When an O atom (of a hydroxyl; neighbours Ga at 1.88 Å (which has 4 O), Zn at 2.02 Å (4 O); H at 0.980 Å; 0.98 Å from the defect) at interstitial H (charge +1; as a hydroxyl; nearest metals Ga at 2.4 Å, Zn at 2.4 Å, Ga at 2.6 Å, Ga at 3.1 Å and Ga at 3.3 Å) in Ga-Zn-O in the amorphous phase (Ga:Zn at. ratio 2:1) is calculated with HSE06 on r²SCAN geometries (remark: such values missed their lab check; a learned potential made the glass), the quadrupole coupling C_Q of ¹⁷O is -5.89 MHz and the field-gradient asymmetry η is 0.89. When an O atom (bonded to 2 Ga and 2 Zn; 2.98 Å from the defect) at an O vacancy holding one H (charge +1; as H on metal; the missing O was bonded to 2 Ga and 2 Zn; nearest metals Zn at 1.8 Å, Ga at 1.9 Å, Ga at 2.4 Å, Zn at 2.4 Å and Ga at 3.5 Å) in a-InGaZnO (In:Ga:Zn = 1:3:6) is calculated with LAK on r²SCAN geometries (remark: such values missed their lab check; a learned potential made the glass), the quadrupole coupling C_Q of ¹⁷O is -1.88 MHz. When an O atom (bonded to 1 In and 2 Ga; 3.49 Å from the defect) at an O vacancy (charge 0; the missing O was bonded to 3 Ga; nearest metals Ga at 1.5 Å, Ga at 1.6 Å, Ga at 2.6 Å, Ga at 3.5 Å and Zn at 3.5 Å) in amorphous In-Ga-Zn oxide (In:Ga:Zn = 1:4:1) is calculated with LAK on r²SCAN geometries (remark: such values missed their lab check; a learned potential made the glass), the quadrupole coupling C_Q of ¹⁷O is 4.95 MHz. We ran HSE06 on r²SCAN geometries on an O atom (bonded to 2 In and 2 Ga; 3.34 Å from the defect) at interstitial H (charge -1; as a hydroxyl; nearest metals Ga at 2.3 Å, In at 2.5 Å, In at 2.5 Å, In at 2.8 Å and Ga at 3.1 Å) in In-Ga-O in the amorphous phase (In:Ga at. ratio 1:2) (remark: such values missed their lab check; a learned potential made the glass; metals trap two of the electrons, and in HSE06 such forms are almost never as stable as charge +1; includes a lasting rearrangement of the glass; the sign means little, as η is near 1) and found that its quadrupole coupling C_Q of ¹⁷O is 2.16 MHz. When an O atom (bonded to 3 In; 3.28 Å from the defect) at an O vacancy holding one H (charge +1; as H on metal; the missing O was bonded to 1 In and 2 Ga; nearest metals Ga at 1.9 Å, In at 2.3 Å, Ga at 2.8 Å, In at 3.5 Å and In at 3.6 Å) in In-Ga-O in the amorphous phase (In:Ga at. ratio 1:1) is calculated with r2SCAN (remark: such values missed their lab check; a learned potential made the glass), the quadrupole coupling C_Q of ¹⁷O is -3.73 MHz and the field-gradient asymmetry η is 0.83. We ran r2SCAN on an O atom (bonded to 3 Ga; 2.82 Å from the defect) at an O vacancy holding one H (charge -1; as H on metal; the missing O was bonded to 3 Ga; nearest metals Ga at 1.8 Å, Ga at 1.8 Å, Ga at 2.6 Å, Ga at 3.4 Å and Ga at 3.5 Å) in In-Ga-O in the amorphous phase (In:Ga at. ratio 1:5) (remark: such values missed their lab check; a learned potential made the glass; metals trap two of the electrons, and in HSE06 such forms are almost never as stable as charge +1; includes a lasting rearrangement of the glass) and found that its quadrupole coupling C_Q of ¹⁷O is 5.55 MHz and its field-gradient asymmetry η is 0.35. We ran HSE06 on r²SCAN geometries on an O atom (bonded to 2 In, 1 Ga and 1 Zn; 2.94 Å from the defect) at interstitial H (charge -1; as a hydroxyl; nearest metals Zn at 2.2 Å, Zn at 2.4 Å, Zn at 2.5 Å, In at 3.0 Å and In at 3.1 Å) in a-InGaZnO (In:Ga:Zn = 3:2:1) (remark: such values missed their lab check; a learned potential made the glass; the structure isn't a minimum in HSE06; it may ionize in a larger cell; metals trap two of the electrons, and in HSE06 such forms are almost never as stable as charge +1) and found that its quadrupole coupling C_Q of ¹⁷O is -3.31 MHz. We ran LAK on r²SCAN geometries on an O atom (bonded to 2 In and 1 Ga; 3.97 Å from the defect) at interstitial H (charge -1; as H on metal; nearest metals In at 1.9 Å, In at 1.9 Å, In at 2.4 Å, In at 3.1 Å and In at 3.2 Å) in In-Ga-O in the amorphous phase (In:Ga at. ratio 3:1) (remark: such values missed their lab check; a learned potential made the glass; usually not the lowest form at this charge) and found that its quadrupole coupling C_Q of ¹⁷O is -3.05 MHz. When an O atom (neighbours In at 2.10 Å (which has 5 O), In at 2.13 Å (5 O), In at 2.20 Å (5 O); 2.62 Å from the defect) at an O vacancy holding one H (charge +1; as H on metal; the missing O was bonded to 4 In; nearest metals In at 2.1 Å, In at 2.2 Å, In at 2.4 Å, In at 2.8 Å and Zn at 3.7 Å) in In-Zn-O in the amorphous phase (In:Zn at. ratio 2:1) is calculated with r2SCAN (remark: such values missed their lab check; a learned potential made the glass; the structure isn't a minimum in HSE06), the quadrupole coupling C_Q of ¹⁷O is 4.41 MHz and the field-gradient asymmetry η is 0.42. We ran HSE06 on r²SCAN geometries on an O atom (bonded to 2 Ga and 2 Zn; 3.78 Å from the defect) at an O vacancy (charge 0; the missing O was bonded to 2 Ga and 1 Zn; nearest metals Ga at 1.2 Å, Ga at 1.6 Å, Zn at 2.1 Å, Zn at 2.8 Å and Ga at 3.2 Å) in amorphous Ga-Zn oxide (Ga:Zn = 1:1) (remark: such values missed their lab check; a learned potential made the glass) and found that its quadrupole coupling C_Q of ¹⁷O is 2.88 MHz. When an O atom (bonded to 1 In and 2 Ga at 1.83 to 2.58 Å) in amorphous In-Ga-Zn oxide (In:Ga:Zn = 2:3:1) (defect-free, quenched sample 8) is calculated with HSE06 on r²SCAN geometries (remark: such values missed their lab check; a learned potential made the glass), the quadrupole coupling C_Q of ¹⁷O is 4.90 MHz. When an O atom (bonded to 1 In, 1 Ga and 1 Zn; 2.76 Å from the defect) at an O vacancy holding one H (charge -1; as H on metal; the missing O was bonded to 1 In and 2 Zn; nearest metals Zn at 1.2 Å, In at 1.8 Å, Zn at 2.0 Å, Zn at 3.2 Å and Zn at 3.3 Å) in a-InGaZnO (In:Ga:Zn = 2:1:3) is calculated with LAK on r²SCAN geometries (remark: such values missed their lab check; a learned potential made the glass; it may ionize in a larger cell; metals trap two of the electrons, and in HSE06 such forms are almost never as stable as charge +1), the quadrupole coupling C_Q of ¹⁷O is 4.25 MHz.